Within r2SCAN, an In atom (neighbours O at 2.07, 2.11, 2.15, 2.15 and 2.29 Å; H at 2.01 Å; nearest metal Ga at 3.00 Å; 2.01 Å from the defect) at an O vacancy holding one H (charge 0; as H on metal; the missing O was bonded to 2 In, 1 Ga and 1 Zn; nearest metals Zn at 1.6 Å, In at 2.1 Å, In at 2.7 Å, Ga at 3.2 Å and Zn at 3.5 Å) in low-density a-InGaZnO4 (ρ = 5.53 g/cm³) (remark: not checked against measurements; a learned potential made the glass; this method's Ga and In couplings were 30 to 70% too small in two measured radicals; the isotropic part lacks core polarization; this form is never the stable one in HSE06) is found to have a ¹¹⁵In Fermi contact hyperfine coupling of 303 MHz, a smallest-magnitude principal value of the ¹¹⁵In hyperfine tensor of 281 MHz, a ¹¹⁵In hyperfine coupling tensor principal component (intermediate in magnitude) of 284 MHz and a principal hyperfine parameter Aii of ¹¹⁵In (largest in magnitude) of 343 MHz.
An In atom (neighbours O at 2.06, 2.08, 2.14, 2.23, 2.30 and 2.32 Å; nearest metal Zn at 3.01 Å; 4.32 Å from the defect) at an O vacancy holding two H (charge +1; as two H on metals; the missing O was bonded to 4 Zn; nearest metals Zn at 1.8 Å, Zn at 2.1 Å, Zn at 2.5 Å, Zn at 2.8 Å and Ga at 3.4 Å) in amorphous mixed oxide of indium, gallium and zinc in the atomic proportions 1:3:6 was studied in r2SCAN (remark: a learned potential made the glass; the structure isn't a minimum in HSE06; this method's Ga and In couplings were 30 to 70% too small in two measured radicals; the isotropic part lacks core polarization; this form is never the stable one in HSE06), where its ¹¹⁵In Fermi contact hyperfine coupling equals -88.0 MHz, its smallest-magnitude principal value of the ¹¹⁵In hyperfine tensor equals -84.0 MHz, its ¹¹⁵In hyperfine coupling tensor principal component (intermediate in magnitude) equals -89.0 MHz and its principal hyperfine parameter Aii of ¹¹⁵In (largest in magnitude) equals -90.0 MHz.
An In atom (neighbours O at 2.08, 2.08, 2.13, 2.20 and 2.22 Å; nearest metal Ga at 3.18 Å; 4.36 Å from the defect) at an O vacancy (charge +1; the missing O was bonded to 3 In and 1 Ga; nearest metals Ga at 1.7 Å, In at 2.2 Å, In at 2.5 Å, In at 2.9 Å and In at 3.4 Å) in amorphous mixed oxide of indium, gallium and zinc in the atomic proportions 3:1:1 was studied in r2SCAN (remark: not checked against measurements; a learned potential made the glass; this method's Ga and In couplings were 30 to 70% too small in two measured radicals; the isotropic part lacks core polarization; this form is never the stable one in HSE06), where its ¹¹⁵In Fermi contact hyperfine coupling equals 51.3 MHz, its smallest-magnitude principal value of the ¹¹⁵In hyperfine tensor equals 50.7 MHz, its ¹¹⁵In hyperfine coupling tensor principal component (intermediate in magnitude) equals 51.3 MHz and its principal hyperfine parameter Aii of ¹¹⁵In (largest in magnitude) equals 51.9 MHz.
Within r2SCAN, an In atom (neighbours O at 2.06, 2.13, 2.18, 2.32 and 2.43 Å; nearest metal In at 3.18 Å; 6.34 Å from the defect) at an O vacancy (charge +1; the missing O was bonded to 1 In and 3 Zn; nearest metals Zn at 1.7 Å, In at 1.8 Å, Zn at 2.2 Å, Zn at 2.7 Å and In at 3.2 Å) in a-In-Zn-O (cation ratio In:Zn = 1:2) (remark: not checked against measurements; a learned potential made the glass; it may ionize in a larger cell; this method's Ga and In couplings were 30 to 70% too small in two measured radicals; the isotropic part lacks core polarization; this form is never the stable one in HSE06) is found to have a ¹¹⁵In Fermi contact hyperfine coupling of 80.2 MHz, a smallest-magnitude principal value of the ¹¹⁵In hyperfine tensor of 79.9 MHz, a ¹¹⁵In hyperfine coupling tensor principal component (intermediate in magnitude) of 80.1 MHz and a principal hyperfine parameter Aii of ¹¹⁵In (largest in magnitude) of 80.7 MHz.
An In atom (neighbours O at 2.11, 2.19, 2.21, 2.25, 2.34 and 2.42 Å; nearest metal Ga at 3.03 Å; 4.7 Å from the defect) at an O vacancy (charge +1; the missing O was bonded to 2 In, 1 Ga and 1 Zn; nearest metals Ga at 1.8 Å, Zn at 2.0 Å, In at 2.5 Å, In at 3.0 Å and Ga at 3.5 Å) in amorphous mixed oxide of indium, gallium and zinc in the atomic proportions 5:1:3 was studied in r2SCAN (remark: not checked against measurements; a learned potential made the glass; this method's Ga and In couplings were 30 to 70% too small in two measured radicals; the isotropic part lacks core polarization; this form is never the stable one in HSE06), where its ¹¹⁵In Fermi contact hyperfine coupling equals 39.5 MHz, its smallest-magnitude principal value of the ¹¹⁵In hyperfine tensor equals 38.5 MHz, its ¹¹⁵In hyperfine coupling tensor principal component (intermediate in magnitude) equals 39.4 MHz and its principal hyperfine parameter Aii of ¹¹⁵In (largest in magnitude) equals 40.7 MHz.
An In atom (neighbours O at 2.07, 2.13, 2.13 and 2.18 Å; nearest metal Ga at 2.95 Å; 1.92 Å from the defect) at an O vacancy (charge +1; the missing O was bonded to 2 In and 1 Ga; nearest metals Ga at 1.7 Å, In at 1.9 Å, In at 2.7 Å, Ga at 3.1 Å and Ga at 3.2 Å) in a-In-Ga-O (cation ratio In:Ga = 1:1) was studied in LAK on r²SCAN geometries (remark: not checked against measurements; a learned potential made the glass; the isotropic part lacks core polarization; this form is never the stable one in HSE06), where its ¹¹⁵In Fermi contact hyperfine coupling equals 1232 MHz, its smallest-magnitude principal value of the ¹¹⁵In hyperfine tensor equals 1173 MHz, its ¹¹⁵In hyperfine coupling tensor principal component (intermediate in magnitude) equals 1173 MHz and its principal hyperfine parameter Aii of ¹¹⁵In (largest in magnitude) equals 1351 MHz.
An In atom (neighbours O at 2.15, 2.19, 2.20, 2.21, 2.21 and 2.29 Å; nearest metal Zn at 2.98 Å; 5.6 Å from the defect) at an O vacancy (charge +1; the missing O was bonded to 2 In and 1 Zn; nearest metals In at 2.0 Å, Zn at 2.1 Å, In at 2.3 Å, In at 3.1 Å and Zn at 3.8 Å) in amorphous In-Zn oxide (In:Zn = 1:1) was studied in HSE06 on r²SCAN geometries (remark: not checked against measurements; a learned potential made the glass; it may ionize in a larger cell; this method's Ga and In couplings were 30 to 70% too small in two measured radicals; the isotropic part lacks core polarization; this form is never the stable one in HSE06), where its ¹¹⁵In Fermi contact hyperfine coupling equals 64.1 MHz, its smallest-magnitude principal value of the ¹¹⁵In hyperfine tensor equals 62.5 MHz, its ¹¹⁵In hyperfine coupling tensor principal component (intermediate in magnitude) equals 62.7 MHz and its principal hyperfine parameter Aii of ¹¹⁵In (largest in magnitude) equals 67.1 MHz.
An In atom (neighbours O at 2.12, 2.12, 2.34 and 2.35 Å; H at 2.42 Å; nearest metal Zn at 2.84 Å; 1.94 Å from the defect) with the most spin in its sphere at an O vacancy holding one H (charge 0; as H on metal; the missing O was bonded to 1 In and 3 Zn; nearest metals Zn at 1.7 Å, In at 1.9 Å, Zn at 2.1 Å, Zn at 2.6 Å and Zn at 3.5 Å) in amorphous mixed oxide of indium, gallium and zinc in the atomic proportions 1:1:2 was studied in HSE06 on r²SCAN geometries (remark: not checked against measurements; a learned potential made the glass; it may ionize in a larger cell; this method's Ga and In couplings were 30 to 70% too small in two measured radicals; the isotropic part lacks core polarization; this form is never the stable one in HSE06), where its ¹¹⁵In Fermi contact hyperfine coupling equals 6465 MHz, its smallest-magnitude principal value of the ¹¹⁵In hyperfine tensor equals 6387 MHz, its ¹¹⁵In hyperfine coupling tensor principal component (intermediate in magnitude) equals 6391 MHz and its principal hyperfine parameter Aii of ¹¹⁵In (largest in magnitude) equals 6617 MHz.
Within HSE06 on r²SCAN geometries, an In atom (neighbours O at 2.05, 2.12, 2.16, 2.19 and 2.23 Å; H at 2.02 Å; nearest metal Zn at 3.01 Å; 2.02 Å from the defect) at interstitial H (charge 0; as H on metal; nearest metals Zn at 1.8 Å, Zn at 1.9 Å, In at 2.0 Å, Zn at 2.4 Å and Ga at 3.2 Å) in amorphous In-Ga-Zn oxide (In:Ga:Zn = 2:1:1) (remark: a learned potential made the glass; this method's Ga and In couplings were 30 to 70% too small in two measured radicals; the isotropic part lacks core polarization; this form is never the stable one in HSE06) is found to have a ¹¹⁵In Fermi contact hyperfine coupling of -186 MHz, a smallest-magnitude principal value of the ¹¹⁵In hyperfine tensor of -150 MHz, a ¹¹⁵In hyperfine coupling tensor principal component (intermediate in magnitude) of -203 MHz and a principal hyperfine parameter Aii of ¹¹⁵In (largest in magnitude) of -206 MHz.
Within r2SCAN, an In atom (neighbours O at 2.07, 2.11, 2.23, 2.26 and 2.30 Å; nearest metal Ga at 3.14 Å; 4.44 Å from the defect) at an O vacancy (charge +1; the missing O was bonded to 1 In and 2 Ga; nearest metals Ga at 2.0 Å, In at 2.1 Å, Ga at 2.6 Å, Ga at 2.9 Å and In at 3.6 Å) in amorphous In-Ga oxide (In:Ga = 2:1) (remark: not checked against measurements; a learned potential made the glass; the structure isn't a minimum in HSE06; it may ionize in a larger cell; this method's Ga and In couplings were 30 to 70% too small in two measured radicals; the isotropic part lacks core polarization; this form is never the stable one in HSE06) is found to have a ¹¹⁵In Fermi contact hyperfine coupling of 490 MHz, a smallest-magnitude principal value of the ¹¹⁵In hyperfine tensor of 485 MHz, a ¹¹⁵In hyperfine coupling tensor principal component (intermediate in magnitude) of 486 MHz and a principal hyperfine parameter Aii of ¹¹⁵In (largest in magnitude) of 499 MHz.
Within LAK on r²SCAN geometries, an In atom (neighbours O at 2.09, 2.17, 2.18, 2.22, 2.23 and 2.30 Å; nearest metal In at 3.22 Å; 7.03 Å from the defect) at an O vacancy holding one H (charge 0; as H on metal; the missing O was bonded to 2 In and 2 Ga; nearest metals Ga at 2.0 Å, In at 2.3 Å, Ga at 2.4 Å, In at 2.4 Å and Ga at 3.4 Å) in a-In-Ga-O (cation ratio In:Ga = 3:1) (remark: not checked against measurements; a learned potential made the glass; it may ionize in a larger cell; the isotropic part lacks core polarization; this form is never the stable one in HSE06) is found to have a ¹¹⁵In Fermi contact hyperfine coupling of 51.2 MHz, a smallest-magnitude principal value of the ¹¹⁵In hyperfine tensor of 50.7 MHz, a ¹¹⁵In hyperfine coupling tensor principal component (intermediate in magnitude) of 51.1 MHz and a principal hyperfine parameter Aii of ¹¹⁵In (largest in magnitude) of 52.0 MHz.
Within LAK on r²SCAN geometries, an In atom (neighbours O at 2.07, 2.13, 2.20 and 2.41 Å; nearest metal In at 3.06 Å; 1.82 Å from the defect) with the most spin in its sphere at an O vacancy (charge +1; the missing O was bonded to 3 In and 1 Zn; nearest metals In at 1.8 Å, In at 2.2 Å, Zn at 2.2 Å, In at 2.8 Å and In at 3.6 Å) in a-In-Zn-O (cation ratio In:Zn = 2:1) (remark: not checked against measurements; a learned potential made the glass; it may ionize in a larger cell; the isotropic part lacks core polarization; this form is never the stable one in HSE06) is found to have a ¹¹⁵In Fermi contact hyperfine coupling of 3789 MHz, a smallest-magnitude principal value of the ¹¹⁵In hyperfine tensor of 3717 MHz, a ¹¹⁵In hyperfine coupling tensor principal component (intermediate in magnitude) of 3720 MHz and a principal hyperfine parameter Aii of ¹¹⁵In (largest in magnitude) of 3930 MHz.
Within HSE06 on r²SCAN geometries, an In atom (neighbours O at 2.07, 2.08, 2.12, 2.20 and 2.31 Å; nearest metal Zn at 2.89 Å; 4.87 Å from the defect) at an O vacancy (charge +1; the missing O was bonded to 1 In and 2 Ga; nearest metals Ga at 1.7 Å, In at 2.2 Å, Ga at 2.7 Å, In at 3.4 Å and Ga at 3.4 Å) in amorphous mixed oxide of indium, gallium and zinc in the atomic proportions 1:4:1 (remark: not checked against measurements; a learned potential made the glass; this method's Ga and In couplings were 30 to 70% too small in two measured radicals; the isotropic part lacks core polarization; this form is never the stable one in HSE06) is found to have a ¹¹⁵In Fermi contact hyperfine coupling of 61.5 MHz, a smallest-magnitude principal value of the ¹¹⁵In hyperfine tensor of 60.8 MHz, a ¹¹⁵In hyperfine coupling tensor principal component (intermediate in magnitude) of 60.9 MHz and a principal hyperfine parameter Aii of ¹¹⁵In (largest in magnitude) of 62.6 MHz.
Within LAK on r²SCAN geometries, an In atom (neighbours O at 2.11, 2.13, 2.13, 2.28, 2.32 and 2.38 Å; nearest metal Ga at 3.06 Å; 5.18 Å from the defect) at an O vacancy (charge +1; the missing O was bonded to 1 In, 1 Ga and 1 Zn; nearest metals Ga at 1.8 Å, Zn at 1.9 Å, In at 2.4 Å, Zn at 3.3 Å and Zn at 3.4 Å) in amorphous mixed oxide of indium, gallium and zinc in the atomic proportions 2:1:2 (remark: not checked against measurements; a learned potential made the glass; the isotropic part lacks core polarization; this form is never the stable one in HSE06) is found to have a ¹¹⁵In Fermi contact hyperfine coupling of 28.8 MHz, a smallest-magnitude principal value of the ¹¹⁵In hyperfine tensor of 27.7 MHz, a ¹¹⁵In hyperfine coupling tensor principal component (intermediate in magnitude) of 27.9 MHz and a principal hyperfine parameter Aii of ¹¹⁵In (largest in magnitude) of 30.7 MHz.
An In atom (neighbours O at 2.11, 2.18, 2.21, 2.21, 2.22 and 2.53 Å; nearest metal Zn at 2.91 Å; 3.64 Å from the defect) at an O vacancy holding one H (charge 0; as H on metal; the missing O was bonded to 2 In and 2 Zn; nearest metals In at 1.9 Å, In at 2.2 Å, Zn at 2.3 Å, Zn at 2.5 Å and In at 3.5 Å) in amorphous mixed oxide of indium, gallium and zinc in the atomic proportions 1:1:4 was studied in HSE06 on r²SCAN geometries (remark: not checked against measurements; a learned potential made the glass; it may ionize in a larger cell; this method's Ga and In couplings were 30 to 70% too small in two measured radicals; the isotropic part lacks core polarization; this form is never the stable one in HSE06), where its ¹¹⁵In Fermi contact hyperfine coupling equals 39.2 MHz, its smallest-magnitude principal value of the ¹¹⁵In hyperfine tensor equals 37.9 MHz, its ¹¹⁵In hyperfine coupling tensor principal component (intermediate in magnitude) equals 38.2 MHz and its principal hyperfine parameter Aii of ¹¹⁵In (largest in magnitude) equals 41.5 MHz.
An In atom (neighbours O at 2.04, 2.11, 2.15, 2.15 and 2.17 Å; nearest metal Zn at 3.12 Å; 2.61 Å from the defect) at an O vacancy (charge +1; the missing O was bonded to 3 In and 1 Ga; nearest metals In at 2.4 Å, In at 2.4 Å, In at 2.6 Å, Ga at 2.9 Å and Zn at 3.1 Å) in amorphous mixed oxide of indium, gallium and zinc in the atomic proportions 1:2:1 was studied in LAK on r²SCAN geometries (remark: not checked against measurements; a learned potential made the glass; it may ionize in a larger cell; the isotropic part lacks core polarization; this form is never the stable one in HSE06), where its ¹¹⁵In Fermi contact hyperfine coupling equals 80.0 MHz, its smallest-magnitude principal value of the ¹¹⁵In hyperfine tensor equals 79.0 MHz, its ¹¹⁵In hyperfine coupling tensor principal component (intermediate in magnitude) equals 80.0 MHz and its principal hyperfine parameter Aii of ¹¹⁵In (largest in magnitude) equals 81.0 MHz.
An In atom (neighbours O at 2.05, 2.11, 2.13, 2.13, 2.16 and 2.39 Å; nearest metal Ga at 3.10 Å; 4.7 Å from the defect) at an O vacancy holding one H (charge 0; as H on metal; the missing O was bonded to 2 In and 1 Ga; nearest metals Ga at 1.8 Å, In at 2.2 Å, In at 2.3 Å, Ga at 3.0 Å and Ga at 3.4 Å) in amorphous In-Ga oxide (In:Ga = 1:2) was studied in LAK on r²SCAN geometries (remark: not checked against measurements; a learned potential made the glass; the isotropic part lacks core polarization; this form is never the stable one in HSE06), where its ¹¹⁵In Fermi contact hyperfine coupling equals 48.4 MHz, its smallest-magnitude principal value of the ¹¹⁵In hyperfine tensor equals 45.9 MHz, its ¹¹⁵In hyperfine coupling tensor principal component (intermediate in magnitude) equals 46.2 MHz and its principal hyperfine parameter Aii of ¹¹⁵In (largest in magnitude) equals 53.1 MHz.
An In atom (neighbours O at 2.09, 2.13, 2.16 and 2.20 Å; nearest metal Ga at 3.25 Å; 1.96 Å from the defect) with the most spin in its sphere at an O vacancy (charge +1; the missing O was bonded to 1 In and 2 Ga; nearest metals Ga at 1.8 Å, In at 2.0 Å, Ga at 2.5 Å, Ga at 3.4 Å and Ga at 3.5 Å) in a-In-Ga-O (cation ratio In:Ga = 1:5) was studied in r2SCAN (remark: not checked against measurements; a learned potential made the glass; this method's Ga and In couplings were 30 to 70% too small in two measured radicals; the isotropic part lacks core polarization), where its ¹¹⁵In Fermi contact hyperfine coupling equals 3815 MHz, its smallest-magnitude principal value of the ¹¹⁵In hyperfine tensor equals 3749 MHz, its ¹¹⁵In hyperfine coupling tensor principal component (intermediate in magnitude) equals 3754 MHz and its principal hyperfine parameter Aii of ¹¹⁵In (largest in magnitude) equals 3941 MHz.
An In atom (neighbours O at 2.00, 2.07, 2.11, 2.23 and 2.24 Å; nearest metal In at 3.18 Å; 3.2 Å from the defect) at interstitial H (charge 0; as H on metal; nearest metals Zn at 1.7 Å, Zn at 1.8 Å, Zn at 2.8 Å, Zn at 2.9 Å and In at 2.9 Å) in a-In-Zn-O (cation ratio In:Zn = 1:3) was studied in HSE06 on r²SCAN geometries (remark: a learned potential made the glass; the structure isn't a minimum in HSE06; this method's Ga and In couplings were 30 to 70% too small in two measured radicals; the isotropic part lacks core polarization; this form is never the stable one in HSE06), where its ¹¹⁵In Fermi contact hyperfine coupling equals -25.0 MHz, its smallest-magnitude principal value of the ¹¹⁵In hyperfine tensor equals -24.0 MHz, its ¹¹⁵In hyperfine coupling tensor principal component (intermediate in magnitude) equals -24.7 MHz and its principal hyperfine parameter Aii of ¹¹⁵In (largest in magnitude) equals -26.3 MHz.
Within r2SCAN, an In atom (neighbours O at 2.02, 2.11, 2.20 and 2.22 Å; nearest metal Zn at 2.77 Å; 1.6 Å from the defect) with the most spin in its sphere at an O vacancy (charge +1; the missing O was bonded to 2 In and 1 Zn; nearest metals In at 1.6 Å, Zn at 2.1 Å, In at 2.5 Å, In at 2.6 Å and Zn at 2.7 Å) in a-In-Zn-O (cation ratio In:Zn = 5:1) (remark: not checked against measurements; a learned potential made the glass; it may ionize in a larger cell; this method's Ga and In couplings were 30 to 70% too small in two measured radicals; the isotropic part lacks core polarization; this form is never the stable one in HSE06) is found to have a ¹¹⁵In Fermi contact hyperfine coupling of 1751 MHz, a smallest-magnitude principal value of the ¹¹⁵In hyperfine tensor of 1693 MHz, a ¹¹⁵In hyperfine coupling tensor principal component (intermediate in magnitude) of 1700 MHz and a principal hyperfine parameter Aii of ¹¹⁵In (largest in magnitude) of 1861 MHz.
An In atom (neighbours O at 2.09, 2.10, 2.13, 2.26 and 2.27 Å; nearest metal In at 3.23 Å; 2.27 Å from the defect) at an O vacancy (charge +1; the missing O was bonded to 3 In; nearest metals In at 2.0 Å, In at 2.2 Å, In at 2.3 Å, In at 3.1 Å and In at 3.6 Å) in amorphous mixed oxide of indium, gallium and zinc in the atomic proportions 10:1:1 was studied in HSE06 on r²SCAN geometries (remark: not checked against measurements; a learned potential made the glass; it may ionize in a larger cell; this method's Ga and In couplings were 30 to 70% too small in two measured radicals; the isotropic part lacks core polarization; this form is never the stable one in HSE06), where its ¹¹⁵In Fermi contact hyperfine coupling equals 319 MHz, its smallest-magnitude principal value of the ¹¹⁵In hyperfine tensor equals 304 MHz, its ¹¹⁵In hyperfine coupling tensor principal component (intermediate in magnitude) equals 305 MHz and its principal hyperfine parameter Aii of ¹¹⁵In (largest in magnitude) equals 347 MHz.
Within LAK on r²SCAN geometries, an In atom (neighbours O at 2.09, 2.20, 2.21, 2.21, 2.25 and 2.27 Å; nearest metal Zn at 3.03 Å; 3.64 Å from the defect) at an O vacancy (charge +1; the missing O was bonded to 2 In and 2 Zn; nearest metals Zn at 2.0 Å, In at 2.0 Å, In at 2.4 Å, Zn at 2.8 Å and In at 3.4 Å) in amorphous mixed oxide of indium, gallium and zinc in the atomic proportions 2:1:3 (remark: not checked against measurements; a learned potential made the glass; it may ionize in a larger cell; the isotropic part lacks core polarization; this form is never the stable one in HSE06) is found to have a ¹¹⁵In Fermi contact hyperfine coupling of 93.0 MHz, a smallest-magnitude principal value of the ¹¹⁵In hyperfine tensor of 92.0 MHz, a ¹¹⁵In hyperfine coupling tensor principal component (intermediate in magnitude) of 93.0 MHz and a principal hyperfine parameter Aii of ¹¹⁵In (largest in magnitude) of 94.0 MHz.
An In atom (neighbours O at 2.06, 2.17, 2.18 and 2.31 Å; nearest metal Zn at 3.01 Å; 2.12 Å from the defect) with the most spin in its sphere at an O vacancy (charge +1; the missing O was bonded to 3 In and 1 Zn; nearest metals Zn at 2.0 Å, In at 2.1 Å, In at 2.5 Å, In at 3.0 Å and Zn at 3.6 Å) in amorphous mixed oxide of indium, gallium and zinc in the atomic proportions 4:2:3 was studied in r2SCAN (remark: not checked against measurements; a learned potential made the glass; it may ionize in a larger cell; this method's Ga and In couplings were 30 to 70% too small in two measured radicals; the isotropic part lacks core polarization; this form is never the stable one in HSE06), where its ¹¹⁵In Fermi contact hyperfine coupling equals 2397 MHz, its smallest-magnitude principal value of the ¹¹⁵In hyperfine tensor equals 2352 MHz, its ¹¹⁵In hyperfine coupling tensor principal component (intermediate in magnitude) equals 2356 MHz and its principal hyperfine parameter Aii of ¹¹⁵In (largest in magnitude) equals 2484 MHz.
An In atom (neighbours O at 2.06, 2.16, 2.19, 2.27, 2.36 and 2.60 Å; nearest metal In at 3.40 Å; 4.03 Å from the defect) at an O vacancy (charge +1; the missing O was bonded to 1 In, 1 Ga and 2 Zn; nearest metals In at 1.8 Å, Zn at 2.2 Å, Zn at 2.6 Å, Ga at 3.0 Å and Ga at 3.6 Å) in amorphous mixed oxide of indium, gallium and zinc in the atomic proportions 3:1:2 was studied in HSE06 on r²SCAN geometries (remark: not checked against measurements; a learned potential made the glass; this method's Ga and In couplings were 30 to 70% too small in two measured radicals; the isotropic part lacks core polarization; this form is never the stable one in HSE06), where its ¹¹⁵In Fermi contact hyperfine coupling equals 53.7 MHz, its smallest-magnitude principal value of the ¹¹⁵In hyperfine tensor equals 53.2 MHz, its ¹¹⁵In hyperfine coupling tensor principal component (intermediate in magnitude) equals 53.4 MHz and its principal hyperfine parameter Aii of ¹¹⁵In (largest in magnitude) equals 54.5 MHz.